Computed values

| formula | symmetry | system | theory | remark | frequency of resonant phonon scattering [THz] |
|---|---|---|---|---|---|
| 3C-SiC | F4̄3m, #216 | I substituting for C, in the q = +3 charge state | HSE06 (partly with r2SCAN force constants) + T-matrix | not checked against measurements; the defect's scattering is probably a little low; a weak resonance can come from the cell's size; from a small supercell, whose images affect the defect strongly | 4.0 |